F at the Σ7 (213̄0)[0001] symmetric tilt grain boundary in hcp Ru, substitutional at Ru site, 1.64 solute atoms/nm²
functional: r2SCAN + Landauer transport
remark: this method missed its lab check on pure metals' clean boundaries
specific resistance added to the clean boundary's: 0.079 fΩ m²
specific resistance: 0.655 fΩ m²
mean electron reflection probability: 49.0 %
Landauer conductance per area: 0.7482 ×10¹⁵ S/m²